r2SCAN with a full core hole gives an O atom (of a hydroxyl; neighbours Ga at 1.96 Å (which has 5 O), Ga at 2.28 Å (5 O), In at 2.28 Å (6 O); H at 0.990 Å; 0.99 Å from the defect) at interstitial H (charge +1; as a hydroxyl; nearest metals Ga at 2.4 Å, In at 2.6 Å, Ga at 2.7 Å, In at 2.7 Å and Ga at 2.8 Å) in In-Ga-O in the amorphous phase (In:Ga at. ratio 2:1) (remark: such values missed their lab check; a learned potential made the glass) a shift of the onset of the O K-edge absorption (relative to the same atom without the defect) of 1.84 eV and a shift of the centroid of the O K-edge absorption (relative to the same atom without the defect) of 0.72 eV.
LAK with a full core hole on r2SCAN geometries predicts that an O atom (of a hydroxyl; neighbours Ga at 1.86 Å (which has 5 O), In at 2.28 Å (5 O); H at 0.973 Å; 0.97 Å from the defect) at interstitial H (charge +1; as a hydroxyl; nearest metals Ga at 2.5 Å, In at 2.9 Å, In at 2.9 Å, Ga at 3.0 Å and Ga at 3.2 Å) in amorphous In-Ga oxide (In:Ga = 1:2) (remark: such values missed their lab check; a learned potential made the glass; the structure isn't a minimum in HSE06) has a shift of the onset of the O K-edge absorption (relative to the same atom without the defect) of 1.75 eV and a shift of the centroid of the O K-edge absorption (relative to the same atom without the defect) of 1.02 eV.
LAK with a full core hole on r2SCAN geometries predicts that an O atom (neighbours Zn at 1.94 Å (which has 4 O), Zn at 2.02 Å (4 O), Zn at 2.13 Å (3 O), In at 2.15 Å (5 O); 2.59 Å from the defect) at an O vacancy (charge 0; the missing O was bonded to 1 In and 3 Zn; nearest metals Zn at 1.5 Å, Zn at 1.6 Å, Zn at 1.6 Å, In at 2.4 Å and Zn at 3.6 Å) in amorphous indium gallium zinc oxide with an atomic ratio of In:Ga:Zn = 1:1:4 (remark: such values missed their lab check; a learned potential made the glass) has a shift of the onset of the O K-edge absorption (relative to the same atom without the defect) of -0.32 eV and a shift of the centroid of the O K-edge absorption (relative to the same atom without the defect) of -0.05 eV.
r2SCAN with a full core hole gives an O atom (neighbours Ga at 1.90 Å (which has 4 O), Zn at 1.99 Å (4 O), Zn at 2.07 Å (4 O), Zn at 2.10 Å (4 O); 2.2 Å from the defect) at an O vacancy (charge +2; the missing O was bonded to 2 Ga and 1 Zn; nearest metals Ga at 2.0 Å, Zn at 2.5 Å, Zn at 3.1 Å, Ga at 3.2 Å and Zn at 3.4 Å) in amorphous indium gallium zinc oxide with an atomic ratio of In:Ga:Zn = 1:3:6 (remark: such values missed their lab check; a learned potential made the glass; includes a lasting rearrangement of the glass) a shift of the onset of the O K-edge absorption (relative to the same atom without the defect) of 0.24 eV and a shift of the centroid of the O K-edge absorption (relative to the same atom without the defect) of -0.38 eV.
r2SCAN with half a core hole gives an O atom (neighbours Zn at 2.00 Å (which has 4 O), Zn at 2.02 Å (4 O), Zn at 2.07 Å (4 O), In at 2.12 Å (4 O); 2.32 Å from the defect) at an O vacancy (charge +2; the missing O was bonded to 2 In and 1 Zn; nearest metals Zn at 2.1 Å, In at 2.4 Å, In at 2.8 Å, Zn at 3.1 Å and Zn at 3.1 Å) in amorphous In-Ga-Zn oxide (In:Ga:Zn = 2:1:3) (remark: such values missed their lab check; a learned potential made the glass; includes a lasting rearrangement of the glass) a shift of the onset of the O K-edge absorption (relative to the same atom without the defect) of 0.13 eV and a shift of the centroid of the O K-edge absorption (relative to the same atom without the defect) of -0.28 eV.
r2SCAN with a full core hole gives an O atom (neighbours Zn at 2.06 Å (which has 4 O), In at 2.14 Å (6 O), In at 2.20 Å (5 O), In at 2.22 Å (5 O); 2.68 Å from the defect) at an O vacancy (charge +2; the missing O was bonded to 2 In and 2 Zn; nearest metals Zn at 2.2 Å, In at 2.5 Å, Zn at 2.6 Å, In at 2.7 Å and Zn at 3.6 Å) in amorphous indium gallium zinc oxide with an atomic ratio of In:Ga:Zn = 3:1:1 (remark: such values missed their lab check; a learned potential made the glass) a shift of the onset of the O K-edge absorption (relative to the same atom without the defect) of -0.24 eV and a shift of the centroid of the O K-edge absorption (relative to the same atom without the defect) of -0.13 eV.
r2SCAN with a full core hole gives an O atom (neighbours Ga at 1.84 Å (which has 4 O), Ga at 1.86 Å (4 O), Ga at 1.98 Å (3 O); 2.16 Å from the defect) at an O vacancy (charge 0; the missing O was bonded to 3 Ga; nearest metals Ga at 1.4 Å, Ga at 1.6 Å, Ga at 2.3 Å, Ga at 3.1 Å and Ga at 3.6 Å) in non-crystalline Ga$_2$O$_3$ (remark: such values missed their lab check; a learned potential made the glass) a shift of the onset of the O K-edge absorption (relative to the same atom without the defect) of -0.34 eV and a shift of the centroid of the O K-edge absorption (relative to the same atom without the defect) of -0.24 eV.
r2SCAN with a full core hole gives an O atom (neighbours Ga at 1.83 Å (which has 4 O), Ga at 1.84 Å (4 O), Zn at 2.13 Å (4 O); 3.5 Å from the defect) at an O vacancy (charge +2; the missing O was bonded to 1 Ga and 2 Zn; nearest metals Ga at 1.9 Å, Zn at 2.6 Å, Zn at 3.0 Å, Ga at 3.0 Å and Zn at 3.6 Å) in Ga-Zn-O in the amorphous phase (Ga:Zn at. ratio 1:2) (remark: such values missed their lab check; a learned potential made the glass) a shift of the onset of the O K-edge absorption (relative to the same atom without the defect) of -0.57 eV and a shift of the centroid of the O K-edge absorption (relative to the same atom without the defect) of -0.02 eV.
r2SCAN with a full core hole gives an O atom (of a hydroxyl; neighbours In at 2.22 Å (which has 5 O), In at 2.26 Å (5 O), In at 2.27 Å (6 O); H at 1.002 Å; 1.0 Å from the defect) at interstitial H (charge +1; as a hydroxyl; nearest metals In at 2.5 Å, In at 2.6 Å, In at 2.7 Å, In at 2.8 Å and Zn at 2.9 Å) in In-Zn-O in the amorphous phase (In:Zn at. ratio 5:1) (remark: such values missed their lab check; a learned potential made the glass) a shift of the onset of the O K-edge absorption (relative to the same atom without the defect) of 1.55 eV and a shift of the centroid of the O K-edge absorption (relative to the same atom without the defect) of 1.33 eV.
LAK with a full core hole on r2SCAN geometries predicts that an O atom (of a hydroxyl; neighbours Ga at 1.97 Å (which has 5 O), In at 2.22 Å (6 O), In at 2.47 Å (6 O); H at 0.975 Å; 0.97 Å from the defect) at interstitial H (charge +1; as a hydroxyl; nearest metals Ga at 2.4 Å, In at 2.6 Å, Ga at 2.7 Å, Ga at 2.7 Å and In at 3.2 Å) in amorphous indium gallium zinc oxide with an atomic ratio of In:Ga:Zn = 3:2:1 (remark: such values missed their lab check; a learned potential made the glass) has a shift of the onset of the O K-edge absorption (relative to the same atom without the defect) of 2.26 eV and a shift of the centroid of the O K-edge absorption (relative to the same atom without the defect) of 0.90 eV.
r2SCAN with half a core hole predicts that an O atom (neighbours Ga at 1.81 Å (which has 4 O), Zn at 1.95 Å (4 O), Zn at 1.95 Å (4 O); 3.22 Å from the defect) at an O vacancy (charge 0; the missing O was bonded to 1 Ga and 3 Zn; nearest metals Zn at 1.4 Å, Zn at 1.8 Å, Zn at 1.9 Å, Ga at 3.0 Å and Zn at 3.4 Å) in Ga-Zn-O in the amorphous phase (Ga:Zn at. ratio 1:5) (remark: such values missed their lab check; a learned potential made the glass; includes a lasting rearrangement of the glass) has a shift of the onset of the O K-edge absorption (relative to the same atom without the defect) of -0.52 eV and a shift of the centroid of the O K-edge absorption (relative to the same atom without the defect) of -0.11 eV.
r2SCAN with half a core hole gives an O atom (neighbours Ga at 1.85 Å (which has 4 O), Ga at 1.95 Å (4 O), Ga at 1.97 Å (4 O); 2.09 Å from the defect) at an O vacancy (charge +2; the missing O was bonded to 2 Ga and 1 Zn; nearest metals Ga at 1.9 Å, Zn at 2.3 Å, Ga at 2.6 Å, Zn at 3.2 Å and Zn at 3.2 Å) in amorphous In-Ga-Zn oxide (In:Ga:Zn = 1:2:1) (remark: such values missed their lab check; a learned potential made the glass) a shift of the onset of the O K-edge absorption (relative to the same atom without the defect) of -0.59 eV and a shift of the centroid of the O K-edge absorption (relative to the same atom without the defect) of -0.27 eV.
LAK with a full core hole on r2SCAN geometries gives an O atom (neighbours Zn at 1.93 Å (which has 4 O), Zn at 2.07 Å (3 O), In at 2.16 Å (6 O), In at 2.41 Å (6 O); 3.54 Å from the defect) at an O vacancy (charge 0; the missing O was bonded to 1 In and 2 Zn; nearest metals Zn at 1.7 Å, In at 1.8 Å, Zn at 2.4 Å, In at 3.5 Å and In at 3.5 Å) in amorphous In-Zn oxide (In:Zn = 2:1) (remark: such values missed their lab check; a learned potential made the glass; includes a lasting rearrangement of the glass) a shift of the onset of the O K-edge absorption (relative to the same atom without the defect) of 0.48 eV and a shift of the centroid of the O K-edge absorption (relative to the same atom without the defect) of 0.01 eV.
r2SCAN with half a core hole gives an O atom (neighbours In at 2.22 Å (which has 5 O), In at 2.24 Å (5 O), Ga at 2.24 Å (5 O), In at 2.30 Å (5 O); 2.42 Å from the defect) at an O vacancy (charge +2; the missing O was bonded to 2 In and 1 Ga; nearest metals In at 1.9 Å, In at 2.3 Å, Ga at 2.6 Å, Ga at 3.1 Å and In at 3.2 Å) in In-Ga-O in the amorphous phase (In:Ga at. ratio 1:1) (remark: such values missed their lab check; a learned potential made the glass) a shift of the onset of the O K-edge absorption (relative to the same atom without the defect) of -0.12 eV and a shift of the centroid of the O K-edge absorption (relative to the same atom without the defect) of -0.33 eV.
LAK with a full core hole on r2SCAN geometries predicts that an O atom (of a hydroxyl; neighbours Ga at 2.03 Å (which has 5 O), Ga at 2.05 Å (6 O), Ga at 2.28 Å (6 O); H at 0.978 Å; 0.98 Å from the defect) at interstitial H (charge +1; as a hydroxyl; nearest metals Ga at 2.4 Å, Ga at 2.5 Å, In at 2.7 Å, Ga at 2.9 Å and Ga at 3.0 Å) in amorphous indium gallium zinc oxide with an atomic ratio of In:Ga:Zn = 2:3:1 (remark: such values missed their lab check; a learned potential made the glass) has a shift of the onset of the O K-edge absorption (relative to the same atom without the defect) of 1.63 eV and a shift of the centroid of the O K-edge absorption (relative to the same atom without the defect) of 0.54 eV.
LAK with a full core hole on r2SCAN geometries gives a hydroxyl's O at interstitial H (charge +1) in low-density amorphous structure of InGaZnO$_4$ at 5.53 grams per cubic centimetre (remark: such values missed their lab check; a learned potential made the glass; some sites aren't minima in HSE06; some sites include a lasting rearrangement of the glass) a shift of the onset of the O K-edge absorption (relative to the same atom without the defect, mean over the 7 sites where it's bonded to 1 Ga and 2 Zn) of 1.86 eV, a shift of the onset of the O K-edge absorption (relative to the same atom without the defect, mean over the 6 sites where it's bonded to 2 In) of 1.77 eV, a shift of the onset of the O K-edge absorption (relative to the same atom without the defect, mean over the 5 sites where it's bonded to 2 In and 1 Zn) of 1.96 eV, a shift of the onset of the O K-edge absorption (relative to the same atom without the defect, mean over the 3 sites where it's bonded to 3 In) of 1.84 eV, a shift of the onset of the O K-edge absorption (relative to the same atom without the defect, mean over the 4 sites where it's bonded to 1 In and 1 Ga) of 1.79 eV and a shift of the onset of the O K-edge absorption (relative to the same atom without the defect, mean over the 3 sites where it's bonded to 1 In, 1 Ga and 1 Zn) of 1.87 eV.